Simulation summary

Compound  Symmetry  System  Method  Result
LiMgMn2GeAs  P4mm, tetragonal  -  r2SCAN meta-GGA  magnetic moment 0.00 μB/atom
vanadium technetium silicide VTcSi  P-62m, hexagonal  -  r2SCAN meta-GGA  magnetic moment 0.00 μB/atom
Hf2ZrO6  I4/m  -  r²SCAN0  calculated band gap 7.36 eV
Ba10HgPtV6O24  P3, trigonal  -  Slack's formula on r²SCAN+U's elastic constants  lattice thermal conductivity at 300 K by Slack's formula 0.8 W/(m K)
intermetallic Ba3Ca4Ru  C2/m, monoclinic  -  r2SCAN meta-GGA  bulk modulus 12 GPa
LuCl  P-6m2  temperature: 300, mass of: Cl, mass: 4.0  Boltzmann equation in PET-MAD, on a structure that the potential relaxed and DFT didn't, with Cl's mass set to 4  mean width of the phonons, as a share of their frequency, at 300 K by the Boltzmann equation in a learned potential, with one element's mass changed 9.22 %
AgCuCdSiSe4  I-4  -  HSE06 hybrid DFT  formation energy -0.50 eV/atom
Ba2Si3O6(TeO3)2  P213, cubic  -  HSE06 hybrid DFT  calculated band gap 4.98 eV
sodium tungsten oxide Na3W2O7  Cmc21, orthorhombic  (100) surface  DFT (PBEsol)  surface energy 0.39 J/m2
Tl2CdGeTe4  I-42m, tetragonal  -  HSE06 hybrid DFT  calculated least direct gap 0.98 eV
NaSrHgBi  Amm2  -  r²SCAN+rVV10  formation energy -0.60 eV/atom
SrPbSe2  R-3m  -  r²SCAN+rVV10  density 6.30 g/cm³; energy above competing phases 25 meV/atom; cohesive energy 4.12 eV/atom